Calculated properties

Compound	Space group	expt.	Method	Remark	Heat of formation [eV per atom]
NbCo2Ag	Pm-3m	-	AM05	doubtful: it includes the strain energy of another functional's geometry	0.1
Pt2Cu3Al2	R3m	-	vdW-DF2	doubtful: it includes the strain energy of another functional's geometry	-0.1
Cu4Rh2NiAl7	C2/m	-	DFT (r2SCAN)	-	-0.6
Pd2CuAl4	R-3m	-	DFT-PBEsol	-	-0.6
FeCo2B	Pnma	-	DFT-PBEsol	-	-0.3
Cs2UI6	Fm-3m	-	MS-B86bl	-	-1.2
TaCu4Al5	P4/mmm	-	DFT (r2SCAN)	-	-0.2
CaWF6	Fm-3m	-	DFT-PBEsol	-	-2.9
V6GaN	R-3	-	DFT (r2SCAN)	-	-0.4
Mg2ZnAl	Amm2	-	hybrid DFT (HSE06)	doubtful: it includes the strain energy of another functional's geometry	0.0
Ta3Mo5	R32	-	hybrid DFT (HSE06)	doubtful: it includes the strain energy of another functional's geometry	0.0
IrCu4Al5	P4/mmm	-	r2SCAN+rVV10	-	-0.3
NiAgIr3	Cm	-	MACE-MPA-0 (machine-learned potential)	-	0.2
CdNi2Br6	P-31m	-	hybrid DFT (HSE06)	doubtful: it includes the strain energy of another functional's geometry	-1.0
Ge2Zn2SeTe3	P3m1	-	MS-B86bl	doubtful: it includes the strain energy of another functional's geometry	-0.1
LiCuGa2Se2S2	C2	-	PET-OMAD-S+D3(BJ) (machine-learned potential)	-	-0.8
Na2AgTlF6	R3	-	vdW-DF3-opt1	doubtful: it includes the strain energy of another functional's geometry	-2.1
PdTeSe	Pmn21	-	PET-OMat-S (machine-learned potential)	-	-0.3
HfSnS4	C2/m	-	BEEF-vdW	-	-1.0
AgCd2InSe4	Cm	-	PET-OMat-S (machine-learned potential)	-	-0.5
Li2SrPH	Cmcm	-	DFT-PBEsol	-	-0.8
TaPd2Al	P63/mmc	-	r2SCAN+rVV10	doubtful: it includes the strain energy of another functional's geometry	-0.5
Cs3ScF6	Fm-3m	-	SCAN+rVV10	-	-3.6
aluminum antimonide	Cm	AlSb (cubic, F-43m): formation enthalpy -50.2 kJ/mol (298 K)	r2SCAN-L	-	0.1